First-principles data

Compound & Space group & Case & Method & Remark & Result \\
\hline
AlCl6In & - & nanosheet & TM & - & VBM depth below vacuum 8.05 eV \\
Y3Co2 & P-3m1 & (10-11) surface, 9.8 Å film & DFT-PBEsol & - & average nearest-neighbor distance ⟨dNN⟩ 2.698 Å; distance between the top and bottom atomic planes of the slab 8.484 Å; separation of the closest pair of atoms 2.624 Å \\
orthorhombic MoNb11 & Cmmm & (010) surface, 6.9 Å film & DFT-HSE06 & - & theoretical bandgap energy 0.00 eV \\
orthorhombic CaSn2Zn2 & Fmmm & - & MACE-MPA-0 (machine-learned potential) & - & G_VRH 14.52 GPa; VRH-averaged elastic modulus E 39.66 GPa; second-order elastic constant C11 56.13 GPa; second-order elastic constant C12 44.17 GPa; second-order elastic constant C13 41.47 GPa; second-order elastic constant C33 81.55 GPa \\
Ti2Mo2Ru & I4/mmm & Sc substituting for Ti, 1 in 10 & DFT-PBEsol & - & mean density of states in a window of roughly ±0.4 eV centred on EF 0.585 states/eV per atom \\
tetragonal Al4As2PSb & I-4 & - & DFT-HSE06 & - & atomic volume 23.7 A^3/atom \\
monoclinic Te4VZr & P2/m & nanosheet, 1 layer & r2SCAN+D3(BJ) & doubtful & mean density of states in a window of roughly ±0.2 eV centred on EF 0.361 states/eV per atom; electron spin polarization in an energy window around EF 50.03 % \\
trigonal CuMg6Pd2 & P-3m1 & (11-20) surface, 4.6 Å film & optB88-vdW & - & vacuum work function 3.53 eV \\
CaAgF4 & I4/mcm & - & DFT-PBEsol & - & ΔEf -2.52 eV per atom \\
HfNi2Si2 & I4/mmm & Li substituting for Ni, 1 in 10 & r2SCAN+rVV10 & - & mean density of states in a window of roughly ±0.4 eV centred on EF 0.460 states/eV per atom \\
wurtz-stannite Ag2CdGeS4 & - & Be_Ge, 1 in 4 & DFT-HSE06 & doubtful & net μ_spin per cell 1.996 μ_B \\
HfNb5C4 & C2/m & - & SevenNet-0 (machine-learned potential) & - & incompressibility 232 GPa \\
Zr2N2O & C2/m & (100) surface, 9.5 Å film & DFT-HSE06 & - & average nearest-neighbor distance ⟨dNN⟩ 2.017 Å; distance between the top and bottom atomic planes of the slab 7.793 Å; separation of the closest pair of atoms 1.903 Å \\
monoclinic Hg2Te3Zn & Cc & (010) surface, 6.8 Å film & N12 & - & theoretical minimum direct energy gap 1.034 eV \\
tetragonal Al3IrRh2 & P4/mmm & - & LDA (VWN) & - & mean density of states in a window of roughly ±0.4 eV centred on EF 0.313 states/eV per atom \\
As2SrZn2 & - & film, in (100) orientation,, about 8 Å thick (on the ordered crystal's own axes) & DFT-HSE06 & - & theoretical minimum direct energy gap 0.432 eV \\
orthorhombic AlCuGaHf & Pmmm & - & N12 & - & mean density of states in a window of roughly ±0.4 eV centred on EF 0.351 states/eV per atom \\
RuZn4 & I4/m & (110) surface, 8.8 Å film & DFT-PBEsol & - & mean density of states in a window of roughly ±0.2 eV centred on EF 0.411 states/eV per atom \\
bcc Mo & - & Si_Mo, 1 in 32 & r2SCAN+SOC & doubtful & substitution energy E_sub -0.56 eV \\
Ba2Cu3O5 & Immm & (010) surface, 3.9 Å film & HISS & - & mean density of states in a window of roughly ±0.2 eV centred on EF 0.161 states/eV per atom \\
rhombohedral CrTa12 & R-3m & - & DFT-PBEsol & - & atomic volume 17.7 A^3/atom \\
monoclinic Mn2O3Ra & C2/m & Al_Mn, 1 in 12 & DFT-PBEsol & doubtful: the moment doesn't fit the electron count, so bands are partly filled on this k-mesh & net μ_spin per cell 4.667 μ_B; maximum site-projected spin moment 3.981 μ_B \\
monoclinic C2Hf4N3Zr & C2/m & - & DFT-PBEsol & - & incompressibility 265 GPa \\
cubic MnV3 & Pm-3n & - & DFT-HSE06 & - & mean density of states in a window of roughly ±0.4 eV centred on EF 0.824 states/eV per atom \\